Computed values

- Y₅Ge₁.₅Ga₁.₅ in P6₃/mcm, no. 193, chemically disordered alloy: r2SCAN meta-GGA mean atomic volume 25.8 Å^3/atom
- SrCuSbOSe2 in P21/m, F on O's site: r2SCAN with HSE06 band edges number of unpaired electrons per defect of charge +1 0.00, number of unpaired electrons per defect of charge 0 1, number of unpaired electrons per defect of charge -1 0.00
- monoclinic Ga₂O₃, interstitial Li next to O-site C (Liᵢ–C_O): HSE06 hybrid DFT Eb (isolated defects minus complex) for EF at midgap -0.62 eV, Eb (isolated defects minus complex) for EF at the CBM 1.21 eV, Eb (isolated defects minus complex) for neutral pair from neutral constituents 0.61 eV
- intermetallic TiW₃ in Fm-3m, no. 225, neutral Ti vacancy (V_Ti), Ti-rich: r2SCAN meta-GGA formation energy of the unrelaxed defect 4.12 eV, change in net magnetisation 0.0 μ_B
- α-ZrW₂O₈, O vacancy (V_O), Wyckoff position 4a (0.48, 0.48, 0.48): r2SCAN with HSE06 band edges (remark: further charges may be stable) zero-phonon line energy E_ZPL for capture of a hole by the defect with charge +1 3.32 eV, Franck–Condon shift for hole capture at charge +1 1.18 eV, mean phonon energy ħω for hole capture at q = +1 99 meV, Huang–Rhys factor S (lower bound, hole capture, q = +1) 11.9, classical hole capture barrier (q = +1) 0.97 eV, peak photon energy emitted if hole capture by the +1 charge state is radiative 2.14 eV
- Ba₂InIrO₆ (barium indium iridium oxide) in C2/m, no. 12, (1 0 0) facet, BaO (out of Ba₂InIrO) termination above 2 O, BaInIr (out of Ba₂InIrO) and O: r2SCAN meta-GGA calculated surface bandgap Eg 0.12 eV
- RuP3 in P-1, Ru vacancy, site 2i at 0.27 0.07 0.63: r2SCAN with HSE06 band edges (remark: further charges may be stable) number of unpaired electrons per defect of charge +1 1, number of unpaired electrons per defect of charge -1 1, number of unpaired electrons per defect of charge -2 0.00
- β-AgVO₃ in Cm, no. 8, vanadium self-interstitial, in equilibrium with the competing phases the host would decompose into: r2SCAN with HSE06 band edges midgap formation energy 3.85 eV